We ran r²SCAN on the (110) surface plane of Ti₅Mo (P1̄) (t_film = 5.3 Å) and found that its surface formation energy is 2.35 J/m^2.
We ran SevenNet-l3i5 (machine-learned potential) on the (112̄0) surface plane of AuBi₂Sb (R3̄m) (t_film = 10.7 Å) and found that its surface formation energy is 0.36 J/m^2.
When the (001) surface plane of Ta₃Mo (Imma) (t_film = 9.2 Å) is calculated with BEEF-vdW (remark: doubtful: it includes the strain energy of another functional's geometry), the surface formation energy is 2.63 J/m^2.
When the (110) surface plane of LaYAgZn (F4̄3m) (t_film = 10.3 Å) is calculated with r²SCAN, the surface formation energy is 0.93 J/m^2.
When the (110) surface plane of MgNb₂Rh₃ (P4/mmm) (t_film = 4.1 Å) is calculated with BEEF-vdW (remark: doubtful: it includes the strain energy of another functional's geometry), the surface formation energy is 1.93 J/m^2.
We ran vdW-DF3-opt2 on the (100) surface plane of ordered Hg₀.₆Zn₀.₄Te (C2) (t_film = 10.0 Å) (remark: doubtful: it includes the strain energy of another functional's geometry) and found that its surface formation energy is 0.49 J/m^2.
When the (001) surface plane of Ir₂NiO₆ (P4₂/mnm) (t_film = 13.9 Å) is calculated with HSE06 (remark: doubtful: it includes the strain energy of another functional's geometry), the surface formation energy is 1.78 J/m^2.
When the (112̄0) surface plane of Pd₂CuAl₃ (P3̄m1) (t_film = 8.5 Å) is calculated with PBEsol, the surface formation energy is 1.36 J/m^2.
When the (100) surface plane of alpha-VIr (t_film = 11.5 Å) is calculated with PET-OMat-S (machine-learned potential), the surface formation energy is 2.88 J/m^2.
We ran r²SCAN on the (100) surface plane of TaV₅C₄ (C2/m) (t_film = 6.1 Å) and found that its surface formation energy is 2.47 J/m^2.
We ran HISS on the (110) surface plane of Hf₂Au₃Cu (P4mm) (t_film = 7.4 Å) (remark: doubtful: it includes the strain energy of another functional's geometry) and found that its surface formation energy is 1.34 J/m^2.
When the (100) surface plane of Fe₇Co (I4/mmm) (t_film = 9.9 Å) is calculated with MEAM (force field), the surface formation energy is 2.35 J/m^2.
When the (010) surface plane of Li₃AlGa₂O₆ (Cm) (t_film = 4.6 Å) is calculated with LDA (remark: doubtful: it includes the strain energy of another functional's geometry), the surface formation energy is 1.18 J/m^2.
We ran HSE06 on the (010) surface of Y4Co4Ga (C2/m) (6.0 Å film) (remark: doubtful: it includes the strain energy of another functional's geometry) and found that its surface formation energy is 0.73 J/m^2.
We ran SevenNet-0 (machine-learned potential) on the (010) surface plane of ordered Hg₀.₂₅Zn₀.₇₅S₀.₂₅Te₀.₇₅ (Amm2) (t_film = 8.5 Å) and found that its surface formation energy is 0.19 J/m^2.
We ran HISS on the (001) surface of ScAu8Ga2 (C2/m) (6.5 Å film) (remark: doubtful: it includes the strain energy of another functional's geometry) and found that its surface formation energy is 0.86 J/m^2.